With HSE, we obtain for SiPS (Pnma) a calculated lowest direct bandgap of 1.67 eV. Calculations on orthorhombic Be3SiS5 (C2221, #20) with r2SCAN+rVV10 with the gap of HSE06, with independent particles yield a largest principal value of the long-wavelength refractive index n∞ of 2.30 and an effective single-oscillator energy of 7.9 eV. Calculations on trigonal ScCu2LuS4 (P3m1, #156) with r²SCAN yield a net magnetization of 0.00 μB/atom. Calculations on monoclinic WCrNi2O8 (P2, #3) with r²SCAN yield a max. atomic moment of 1.54 μB, a magnetization of 0.00 T and an energy of the lowest non-ferromagnetic order relative to the ferromagnetic state of -24 meV per magnetic atom.